Compound  Theory  Nearest-neighbour distance to Nb at the preferred adsorption site [Å]  Adatom height at the lowest-energy site, relative to the outermost atom of the clean surface [Å]  Bader charge at the preferred adsorption site [e]  Absolute value of the Hirshfeld-projected spin moment on the adatom, most stable site [μ_B]
one adsorbed Ir atom on an Nb(110) substrate  r2SCAN+rVV10  2.44  1.76  -1.14  0.00